Simulation summary

AgCuSb in I4/mmm, (100) surface, 4.2 Å film by r2SCAN meta-GGA => specific surface energy 0.66 J/m²
Fe$_{3}$Ni$_{2}$ (100) in Pmna, orthorhombic, 6.0 Å slab by HSE06 hybrid DFT (remark: doubtful: it includes the strain energy of another functional's geometry) => specific surface energy 2.02 J/m²
FrAgS (100) in Cmcm, orthorhombic, 10.7 Å slab by DFT-LDA (remark: doubtful: it includes the strain energy of another functional's geometry) => specific surface energy 0.19 J/m²
Ni (10-11) in R-3m, rhombohedral, 10.5 Å slab by BEEF-vdW (remark: doubtful: it includes the strain energy of another functional's geometry) => specific surface energy 2.01 J/m²; vs measured: Ni (Fm-3m): mean surface energy = 2.28 J/m²